Calculated properties

| crystal | symmetry | case | functional | result |
|---|---|---|---|---|
| BaCdBiF | P4/nmm | - | DFT (PBE) | theoretical E_gap 0.19 eV |
| Co3 S1 Se1 Sn2 | R3m, #160 | - | SevenNet-l3i5 (machine-learned potential) | mean atomic volume 16.5 Å³ per atom |
| As1 Ga1 In2 Sb2 | Imm2, #44 | (010) in-plane biaxial strain of +2.4% | r2SCAN meta-GGA | unit cell dimension a 4.527 Å; lattice constant b 13.15 Å; c-axis lattice parameter 6.407 Å; ρ_calc 5.378 g/cm^3; average nearest-neighbor distance 2.652 Å; minimum distance from In to its nearest neighbors 2.668 Å |
| AgCd | P-6m2 | - | DFT (PBE) | DOS within ~0.2 eV of EF 0.318 states/eV per atom; mean Fermi speed 12.53 10⁵ m/s; Hill shear modulus 21.47 GPa; polycrystalline Young's modulus (Hill) 58.51 GPa; second-order elastic constant C11 87.12 GPa; second-order elastic constant C12 58.71 GPa |
| Br3 Cl3 Cs2 Ge2 | Cm, #8 | +2.4% biaxial strain in (001), no Poisson relaxation | DFT (PBEsol) | CBM effective mass 0.12 m_e |
| K4HgAs2 | R-3m | - | DFT (PBEsol) | harmonic average of the effective mass of holes over crystal directions 1.889 m_e |
| cobalt indium oxide (Co8InO13) | R-3, #148 | - | PBE+U | unit cell dimension a 8.038 Å; c-axis lattice parameter 12.98 Å |
| C3 Mo1 Nb5 P3 | P3m1, #156 | - | PET-MAD-S 1.6 (machine-learned potential) | Hill shear modulus 109.4 GPa; polycrystalline Young's modulus (Hill) 283.2 GPa; second-order elastic constant C11 352.6 GPa; second-order elastic constant C12 127.3 GPa; second-order elastic constant C13 181.8 GPa; second-order elastic constant C33 395.1 GPa |
| IrNi2Cu2Al5 | Cm | -2% biaxial strain in the (001) plane | DFT (PBE) | unit cell dimension a 11.80 Å; lattice constant b 3.953 Å; c-axis lattice parameter 6.836 Å; ρ_calc 6.988 g/cm^3; average nearest-neighbor distance 2.441 Å; minimum distance from Al to its nearest neighbors 2.357 Å |
| tungsten molybdenum selenide (WMoSe4) | - | two-dimensional structure, +0.75% in-plane uniaxial strain perpendicular to the shortest lattice vector | SCAN | electron affinity χ 3.90 eV |
| osmium iron boride (OsFe3B4) | Pm, #6 | - | DFT (PBE) | DOS within ~0.2 eV of EF 0.717 states/eV per atom; spin polarisation near the Fermi level -57.68 %; maximum local spin moment 1.656 μB |
| SnGeSi2S8 | P3 | - | r2SCAN meta-GGA | mean atomic volume 31.1 Å³ per atom |
| intermetallic Co2Cu3 | R-3m, #166 | (0001) in-plane biaxial strain of +3% | DFT (PBEsol) | DOS within ~0.2 eV of EF 0.949 states/eV per atom; spin polarisation near the Fermi level -63.99 %; maximum local spin moment 1.559 μB; strain energy per atom 22.59 meV per atom; ⟨σ∥⟩ (tension positive) 10.51 GPa |
| As1 Ga1 In1 Sb1 | Pmm2, #25 | -2.25% axial strain along [010] at fixed cross-section | BLYP | strain energy per atom 4.067 meV per atom; uniaxial normal stress (compression negative) -1.841 GPa |
| TiMo | Cmmm | - | DFT-LDA | theoretical E_gap 0.00 eV |
| Lu1 O7 Si2 Y1 | C2, #5 | (001) in-plane biaxial strain of -1.6% | DFT (PBE) | strain energy per atom 4.681 meV per atom; ⟨σ∥⟩ (tension positive) -3.415 GPa |